Computed values

| Crystal | Symmetry | System | Theory | Electron affinity [eV] |
|---|---|---|---|---|
| BiInO3 | R3c | (11-20) slab, 11.7 Å slab | r2SCAN+D3(BJ) | 3.46 |